RPBE ΔSCF on r2SCAN+rVV10 geometries gives a surface Ir atom (bonded to 9 Ir, and to Cl of the adsorbate; 1.2 Å below the adsorbate-free surface's top heavy atom; one of 2 alike) beside intact adsorbed BCl3 on Ir(111)-(2×2)-O (θ = 1/4, fcc sites) (areal coverage of 0.98 per square nanometer) (remark: its lab check passed, but had no case like this; partly dissociated, with a bond stretched by over 18%; a bond of the surface opens) an Ir 4f7/2 binding energy (referenced to the Fermi level, calibrated to one measured line) of 60.51 eV and a ΔBE(Ir 4f7/2) vs. the substrate peak of -0.30 eV.